Computed values

Q: What does hybrid DFT (HSE06) give for a S_C center in rock salt titanium(IV) carbide (1 out of 27)?
A: The substitution energy is -0.4 eV.

Task: estimate the DFT (r2SCAN) result for a neutral Se-on-Pb antisite (site 2 of 7) in Pb7Se4Te3 [Cm] (42-atom cell).
Answer: total spin magnetic moment of the cell 2 Bohr magnetons and max. atomic spin moment ms 0.616 Bohr magnetons